Computed values

| crystal | symmetry | functional | result |
|---|---|---|---|
| CaHg3Mg8Se12 | P1 | HSEsol | V/N 27.1 Å^3/atom |
| PtC2O4N3H8Cl2 | P-1 | HSE06 | calculated Eg^dir 3.42 eV; calculated E_gap with SO coupling 3.10 eV |
| Al5Co2Ti(114) surface | I4/mmm | r2SCAN | E_vac − EF 4.56 eV |
| RuSb3Zr5 | P63/mcm | PBEsol | magnetization M 0.00 μB/atom |